First-principles data

gaseous NbCl4(OiPr), name: tetrachloro(isopropoxo)niobium; ωB97M-V without VV10//ωB97X-D3(BJ) (remark: not checked against measurements); rotationally averaged electronic polarisability in the static limit: 22.1 Å³
gaseous ScCp2H, name: bis(cyclopentadienyl)hydridoscandium; ωB97M-V without VV10//ωB97X-D3(BJ) (remark: not checked against measurements); rotationally averaged electronic polarisability in the static limit: 20.3 Å³
gaseous S(OEt)2, name: diethoxosulfur; ωB97M-V without VV10//ωB97X-D3(BJ) (remark: not checked against measurements); rotationally averaged electronic polarisability in the static limit: 12.5 Å³